MoO2Cl2 adsorbed on a full inhibitor layer of butanoic acid (bound by nPrCOOH + NH2* → C4H7O2* + NH3; 4.3 per nm²) on a-Si3N4 with 4.3 NH2/nm² and 4.3 NH/nm² (cell footprint 1.16 nm², gas pressure set to 10 Pa) was studied in transition-state theory on rev-vdW-DF2//r2SCAN+rVV10 (remark: not checked against measurements; one patch of a glass that a learned potential made; the slab has a lower form; with estimated vibrations), where its log10 of the equilibrium fractional coverage by the intact molecule, ignoring reactions (400 °C) equals -7.8.

Within transition-state theory on rev-vdW-DF2//r2SCAN+rVV10, tricarbonyl(trimethylenemethane)ruthenium adsorbed on a full inhibitor layer of trimethoxy(propyl)silane (bound by Si(nPr)(OMe)3 → SiC6H15O3* + ½ H2; 1.8 per nm²) on pristine Pt(111) (cell footprint 1.67 nm², gas pressure set to 10 Pa) (remark: not checked against measurements; with estimated vibrations) is found to have a log10 of the equilibrium fractional coverage by the intact molecule, ignoring reactions (250 °C) of -10.1.

Within transition-state theory on HSE06-D3(BJ)//r2SCAN+rVV10, pyrrole adsorbed on amorphous HfO2 with 6.7 OH per 100 Å² of surface (cell footprint 1.19 nm², gas pressure set to 10 Pa) (remark: not checked against measurements; one patch of a glass that a learned potential made) is found to have a log10 of the equilibrium fractional coverage by the intact molecule, ignoring reactions (250 °C) of -4.1.

H2 adsorbed on a full inhibitor layer of aniline (bound by aniline + OH* → C6H6N* + H2O; 3.9 per nm²) on amorphous Ta2O5 with 4.7 OH per 100 Å² of surface (cell footprint 1.27 nm², gas pressure set to 10 Pa) was studied in transition-state theory on rev-vdW-DF2//r2SCAN+rVV10 (remark: r2SCAN+rVV10 missed its lab check on layers' densities and losses; one patch of a glass that a learned potential made; the slab has a lower form), where its log10 of the equilibrium fractional coverage by the intact molecule, ignoring reactions (250 °C) equals -9.3.

(2,4-dimethylpentadienyl)(ethylcyclopentadienyl)ruthenium adsorbed on a full inhibitor layer of bis(dimethylamino)dimethylsilane (bound by SiMe2(NMe2)2 → SiC4H12N* + C2H6N*; 1.1 per nm²), less one molecule per cell, on clean TiN(100) (cell footprint 1.78 nm², gas pressure set to 10 Pa) was studied in transition-state theory on r2SCAN+rVV10 (remark: not checked against measurements; its electronic state is in doubt; with estimated vibrations), where its log10 of the equilibrium fractional coverage by the intact molecule, ignoring reactions (250 °C) equals -4.2.

Within transition-state theory on optB88-vdW//r2SCAN+rVV10, tetrakis(dimethylamido)hafnium adsorbed on a full inhibitor layer of butanethiol (bound by BuSH + OH* → C4H9S* + H2O; 3.0 per nm²), less one molecule per cell, on hydroxylated (-111) surface of monoclinic ZrO2, with 4.5 bridging OH groups per nm² (cell footprint 1.33 nm², gas pressure set to 10 Pa) (remark: not checked against measurements; with estimated vibrations) is found to have a log10 of the equilibrium fractional coverage by the intact molecule, ignoring reactions (250 °C) of -7.1.

Within transition-state theory on r2SCAN+rVV10, bis(ethylcyclopentadienyl)ruthenium adsorbed on a full inhibitor layer of acetic acid (bound by AcOH → C2H3O2* + ½ H2; 6.8 per nm²) on pristine Co(0001) (cell footprint 1.47 nm², gas pressure set to 10 Pa) (remark: not checked against measurements; with estimated vibrations) is found to have a log10 of the equilibrium fractional coverage by the intact molecule, ignoring reactions (250 °C) of -10.4.

ZrCl4 adsorbed on amorphous SiO2 with 4.1 OH per 100 Å² of surface (cell footprint 1.45 nm², gas pressure set to 10 Pa) was studied in transition-state theory on rev-vdW-DF2//r2SCAN+rVV10 (remark: not checked against measurements; one patch of a glass that a learned potential made; the slab has a lower form), where its log10 of the equilibrium fractional coverage by the intact molecule, ignoring reactions (250 °C) equals -4.3.

(cyclopentadienyl)tris(dimethylamido)hafnium adsorbed on a full inhibitor layer of iodoethane (bound by EtI → C2H5* + I*; 2.7 per nm²) on pristine Cu(111) (cell footprint 1.48 nm², gas pressure set to 10 Pa) was studied in transition-state theory on optB88-vdW//r2SCAN+rVV10 (remark: not checked against measurements; with estimated vibrations), where its log10 of the equilibrium fractional coverage by the intact molecule, ignoring reactions (250 °C) equals -6.9.

Within transition-state theory on rev-vdW-DF2//r2SCAN+rVV10, NH3 adsorbed on a full inhibitor layer of acetylacetone (enol) (bound by Hacac → C5H7O2* + ½ H2; 2.7 per nm²) on pristine W(110) (cell footprint 1.48 nm², gas pressure set to 10 Pa) (remark: r2SCAN+rVV10 missed its lab check on layers' densities and losses) is found to have a log10 of the equilibrium fractional coverage by the intact molecule, ignoring reactions (250 °C) of -9.8.

Within transition-state theory on HSE06-D3(BJ)//r2SCAN+rVV10, TiCl4 adsorbed on a full inhibitor layer of butanethiol (bound by BuSH + OH* → C4H9S* + H2O; 2.7 per nm²), less one molecule per cell, on amorphous TiO2 with 4.1 OH per 100 Å² of surface (cell footprint 1.46 nm², gas pressure set to 10 Pa) (remark: not checked against measurements; one patch of a glass that a learned potential made; with estimated vibrations) is found to have a log10 of the equilibrium fractional coverage by the intact molecule, ignoring reactions (250 °C) of 0.0.

Aniline adsorbed on pristine Ru(0001) (cell footprint 1.01 nm², gas pressure set to 10 Pa) was studied in transition-state theory on r2SCAN+rVV10, where its log10 of the equilibrium fractional coverage by the intact molecule, ignoring reactions (250 °C) equals 0.0.

MoO2Br2 adsorbed on a full inhibitor layer of bis(dimethylamino)dimethylsilane (bound by SiMe2(NMe2)2 → SiC6H17N2* + ½ H2; 2.0 per nm²), less one molecule per cell, on pristine Mo(110) (cell footprint 1.54 nm², gas pressure set to 10 Pa) was studied in transition-state theory on optB88-vdW//r2SCAN+rVV10 (remark: not checked against measurements; with estimated vibrations), where its log10 of the equilibrium fractional coverage by the intact molecule, ignoring reactions (400 °C) equals 0.0.

Within transition-state theory on r2SCAN+rVV10, tricarbonyl(trimethylenemethane)ruthenium adsorbed on a full inhibitor layer of bis(dimethylamino)dimethylsilane (bound by SiMe2(NMe2)2 + H* → SiC4H12N* + C2H7N; 1.9 per nm²) on OH-terminated disordered RuO2 layer on Ru(0001) at 3.8 OH/nm², modelling native ruthenium oxide (cell footprint 1.57 nm², gas pressure set to 10 Pa) (remark: not checked against measurements; one patch of a glass that a learned potential made; with estimated vibrations) is found to have a log10 of the equilibrium fractional coverage by the intact molecule, ignoring reactions (250 °C) of -8.1.

Trimethoxy(propyl)silane adsorbed on amorphous WO3 with 4.1 OH per nm² (a model of tungsten's native oxide) (1.46 nm² cell, gas at 10 Pa) was studied in transition-state theory on ωB97M-V//r2SCAN+rVV10 (remark: not checked against measurements; one patch of a glass that a learned potential made), where its log10 of the equilibrium fractional coverage by the intact molecule, ignoring reactions (250 °C) equals -4.5.

MoO2Cl2 adsorbed on a full inhibitor layer of butylamine (bound by BuNH2 + OH* → C4H10N* + H2O; 3.6 per nm²), less one molecule per cell, on amorphous Al2O3 with 7.2 OH per nm² (1.11 nm² cell, gas at 10 Pa) was studied in transition-state theory on HSE06-D3(BJ)//r2SCAN+rVV10 (remark: not checked against measurements; one patch of a glass that a learned potential made; the slab has a lower form; with estimated vibrations), where its log10 of the equilibrium fractional coverage by the intact molecule, ignoring reactions (400 °C) equals -3.8.

Within transition-state theory on ωB97M-V//r2SCAN+rVV10, tetrakis(tert-butoxo)hafnium adsorbed on AlN(0001) fully covered by NH2 and NH3 in a 3:1 ratio, one per top Al site (cell footprint 1.00 nm², gas pressure set to 10 Pa) (remark: not checked against measurements; crowded by its periodic images; the polar slab has an unscreened field) is found to have a log10 of the equilibrium fractional coverage by the intact molecule, ignoring reactions (250 °C) of -4.0.

Within transition-state theory on HSE06-D3(BJ)//r2SCAN+rVV10, (tert-butyl)phosphine adsorbed on Si(100)-(2×1), with one H on each dimer atom (1.18 nm² cell, gas at 10 Pa) (remark: not checked against measurements) is found to have a log10 of the equilibrium fractional coverage by the intact molecule, ignoring reactions (250 °C) of -8.5.

Tetrakis(dimethylamido)hafnium adsorbed on a full inhibitor layer of aniline (bound by aniline + OH* → C6H6N* + H2O; 3.6 per nm²) on Co native oxide surface model: wurtzite CoO(0001), 5.7 OH/nm², all bridging (cell footprint 1.40 nm², gas pressure set to 10 Pa) was studied in transition-state theory on HSE06-D3(BJ)//r2SCAN+rVV10 (remark: not checked against measurements; with estimated vibrations), where its log10 of the equilibrium fractional coverage by the intact molecule, ignoring reactions (250 °C) equals -7.7.

Tricarbonyl(cycloheptatriene)molybdenum adsorbed on Cu2O(100) with 5.6 bridging OH per nm² (a model of copper's native oxide) (1.43 nm² cell, gas at 10 Pa) was studied in transition-state theory on HSE06-D3(BJ)//r2SCAN+rVV10 (remark: not checked against measurements), where its log10 of the equilibrium fractional coverage by the intact molecule, ignoring reactions (250 °C) equals -4.6.